Computed values

[r2SCAN+rVV10] CaPtHf2O6 in Cmmm: average volume per atom = 12.8 A^3/atom
[r2SCAN meta-GGA] ScAu4 in I4/m: average volume per atom = 17.7 A^3/atom